{"compound": "anatase polymorph of TiO₂ with 1 La and 1 Ta incorporated substitutionally at Ti sites for every 16 formula units", "system": "lowest-energy config. found, stress σ = 0, s.g. C2", "method": "HSE06 on r²SCAN+rVV10 geometries", "remark": "not checked against measurements", "calculated band gap [eV]": 3.48}
{"compound": "reaction Ru(PF3)5(g) + 5/2 O2(g) → Ru(s) + 5 POF3(g)", "method": "rev-vdW-DF2", "remark": "this method missed its lab check, putting depositions too far uphill", "electronic reaction energy [eV]": -11.55, "reaction free energy with each gas at 1 bar (200 °C) [eV]": -12.44, "reaction free energy with each gas at 1 bar (300 °C) [eV]": -12.61, "reaction free energy with each gas at 1 bar (400 °C) [eV]": -12.78}
{"compound": "low-cristobalite SiO₂(101) (single-silanol coverage: 4.9 nm⁻²)", "system": "band of the O-H stretch of OH bonded to Si (2 modes per cell) at the reacting site before the step O-H* + Mo(NtBu)2(NMe2)2 → O-Mo(NtBu)2(NMe2)* + HNMe2, lateral cell size 1.6 nm²", "method": "DFT (PBEsol)", "mean length of the stretching bonds [Å]": 0.979}
{"compound": "orthorhombic (oIII, Pca2_1) ZrO₂ with 6.25% of its oxygen sites left vacant without charge compensation", "system": "zero stress, Zr₃₂O₆₀ supercell, homogeneous polarization switching via the tetragonal phase", "method": "DFT (PBEsol)", "remark": "not checked against measurements; probably an upper bound", "switching barrier [meV per formula unit]": 45.3}
{"compound": "reaction of adsorbed MoO₂Br₂ with adsorbed BH₂ to form adsorbed MoO₂Br and BH₂Br on Mo(321)", "method": "RPBE//rev-vdW-DF2", "remark": "this method puts whole depositions too far uphill", "reaction energy (each species adsorbed separately) [eV]": 1.01}
{"compound": "bixbyite In2O3", "space_group": "Ia-3", "system": "C on O's site next to interstitial H, charge +1, C1 symmetry, local vibrational mode: the highest of 6, mainly a stretch of C-H", "method": "r2SCAN meta-GGA", "isotope shift of the harmonic wavenumber (D in place of the defect's H) [cm-1]": -764.0, "harmonic H/D wavenumber ratio (D in place of the defect's H)": 1.366, "isotope shift of the harmonic wavenumber (¹³C in place of ¹²C at the defect's C) [cm-1]": -7.5}
{"compound": "isolated neutral Al–Br diatomic system", "system": "lowest electronic state found, classical scattering, repulsive part of the potential, vs. center-of-mass energy", "method": "scalar-relativistic CCSD(T)", "remark": "not checked against measurements", "momentum-transfer cross section (at 100 eV) [Å²]": 3.51, "momentum-transfer cross section (at 300 eV) [Å²]": 1.96, "momentum-transfer cross section (at 1000 eV) [Å²]": 0.977, "momentum-transfer cross section (at 3000 eV) [Å²]": 0.447}
{"compound": "bulk ZrF4", "space_group": "C2/c", "system": "etch reaction ZrF4(s) + 2 Hdmae(g) → ZrF2(dmae)2(g) + 2 HF(g) (dmae = 2-dimethylaminoethoxide)", "method": "ωB97M-V//r²SCAN+rVV10", "remark": "only r2SCAN+rVV10 has a lab check's verdict", "overall reaction energy per atom removed [eV]": 2.27}
{"compound": "clean (010)-oriented NiSi surface (Pnma convention, b shorter than a and c)", "system": "Si atom (bonded to 3 H and Cl, and to Si of the surface) of intact adsorbed SiH3Cl, coverage 0.89 × 10¹⁴ cm⁻²", "method": "r²SCAN on r²SCAN+rVV10 geometries", "remark": "the thin slab distorts; the surface is metastable, as it has a lower form; partly dissociated, with a bond stretched by over 18%; at best metastable, as a reacted form is lower", "Bader charge of Si (ground state) [e]": 1.68, "Bader charge of Si (with the core hole, counting its charge) [e]": 0.55, "adsorbate's gain of Bader electrons with the core hole (which overstates the charge transfer)": 1.09}
{"compound": "bare NiAl(110)", "system": "surface Ni atom (bonded to 6 Al and 3 Ni, and to S of the adsorbate; 0.2 Å below the adsorbate-free surface's top heavy atom; one of 2 alike) beside reacted SF4 (split into S (on Al and Ni), 2 × F (on Al and Ni) and 2 × F (on Al)), coverage 1.08 per nm²", "method": "r²SCAN+rVV10", "remark": "other products may be lower", "shortest bond length Ni-Al [Å]": 2.33, "longest bond length Ni-Al [Å]": 2.53, "shortest bond length Ni-Ni [Å]": 2.71, "longest bond length Ni-Ni [Å]": 2.76, "bond length Ni-S (to the adsorbate) [Å]": 2.29}
{"compound": "wurtzite AlN", "space_group": "P6₃mc", "system": "Sb at the Al position, neutral, defect concentration 1 × 10²⁰ cm⁻³", "method": "r²SCAN + T-matrix and Boltzmann transport", "remark": "this method missed its lab check", "lattice thermal conductivity at 300 K (perpendicular to c) [W/(m K)]": 102, "lattice thermal conductivity at 300 K (along c) [W/(m K)]": 104}
{"compound": "diamond (C)", "system": "pair made of B at a substitutional site and the vacancy, charge q = -1, electron spin 1, symmetry ≈ C_3v", "method": "r²SCAN on HSE06 geometries", "net spin on all the B atoms [electrons]": -0.09, "net spin on all the C atoms [electrons]": 2.09}
{"compound": "AlCl3 adsorbed on bare monoclinic HfO2(-111)", "system": "coverage 0.76 per nm², intact", "method": "r²SCAN+rVV10", "net Bader charge on the adsorbate [e]": 0.07, "vacuum level shift on adsorption [eV]": 0.70}
{"compound": "reaction Ni(dmap)2(g) + 2/3 Si3H8(g) → NiSi2(s) + 2 CH3N(CH3)CH2C(CH3)O(g) + 11/3 H2(g)", "system": "dmap: 1-dimethylamino-2-propoxide", "method": "ωB97M-V with measured sublimation enthalpies and rev-vdW-DF2's formation energy of the solid", "remark": "this method missed its lab check", "reaction enthalpy at 298 K [eV]": -0.90}
{"compound": "electron-impact dissociative attachment of ZnF(OH) gas forming Zn(OH) and F⁻", "method": "ωB97M-V//ωB97X-D3(BJ)", "remark": "not checked against measurements", "thermochemical threshold energy at 0 K [eV]": 1.92}
{"compound": "CoCl₂(10-14) surface", "system": "reaction Co* + TMEDA(g) → Co(TMEDA)* (TMEDA = tetramethylethylenediamine) at a top Co atom (originally bonded to 5 Cl), lateral cell area of 1.49 nm²", "method": "rev-vdW-DF2//r²SCAN+rVV10", "remark": "not checked against measurements", "reaction energy of the ligand's uptake [eV]": -1.42}
{"compound": "the reaction BH3* + F* → BH2* + HF* on W(110)", "method": "r²SCAN+rVV10//rev-vdW-DF2", "remark": "not checked against measurements", "reaction energy (each species adsorbed separately) [eV]": 1.42}
{"compound": "an extra K atom in amorphous In2O3", "system": "Fermi level at mid-gap", "method": "DD-PBE0 on r²SCAN geometries", "remark": "not checked against measurements; a learned potential made the glass", "most stable charge state [e]": 1}
{"compound": "70° asymmetrical (1 -1 0)//(5 -1 -12) boundary in C11b-structured MoSi₂", "method": "DFT (PBEsol)", "remark": "not checked against measurements", "grain boundary energy [J/m²]": 1.73}
{"compound": "β-Si₃N₄(0001) with surface densities of 6.0 nm⁻² for NH₂ and 6.0 nm⁻² for NH", "system": "band of the antisymmetric N-H stretch of weakly hydrogen-bonded NH2 bonded to Si (one mode per cell) at the reacting site after the step N-H* + SiMe2(NMe2)2 → N-SiMe(NMe2)2* + CH4, lateral cell size 1.5 nm²", "method": "rev-vdW-DF2", "remark": "the product may have lower forms", "mean length of the stretching bonds [Å]": 1.021}
{"compound": "wurtzite-structure AlN containing 8.33 at.% zinc and 8.33 at.% zirconium relative to total cations", "system": "(0001) film, equibiaxial strain +2%, one SQS realization, cell contents Al₄₀Zn₄Zr₄N₄₈", "method": "DFT-LDA", "remark": "not checked against measurements", "static permittivity perpendicular to c (at fixed strain)": 9.52, "static permittivity along c (at fixed strain)": 13.02}
{"compound": "O₂ molecule at an interstitial site in amorphous InGaZnO with an In:Ga:Zn ratio of 1:2:1", "system": "void-adjacent site where it sits as triplet O₂ in charge state 0, neither O bonded to a metal", "method": "HSE06 hybrid DFT", "remark": "a learned potential made the glass; not checked against measurements, and a related check on crystals missed; one site in one model", "effective correlation energy U [eV]": 0.48}
{"compound": "interstitially incorporated Ru in amorphous Ta₂O₅", "system": "charge q = 0, average of all cells", "method": "DD-PBE0 on r²SCAN geometries", "remark": "not checked against measurements; a learned potential made the glass", "barrier to migrate 10 Å from its lowest site [eV]": 2.21}
{"compound": "lanthanum-doped monoclinic HfO₂, S.G. P21/c, 6.25% cation-site doping, O-site vacancies 1.56% compensating and 1.56% uncompensated", "system": "cell and ions relaxed to zero stress, single Hf₃₀La₂O₆₂ SQS cell", "method": "r²SCAN+rVV10", "remark": "not checked against measurements", "shortest edge of the pseudocubic cell [Å]": 5.102, "middle edge of the pseudocubic cell [Å]": 5.215, "longest edge of the pseudocubic cell [Å]": 5.270}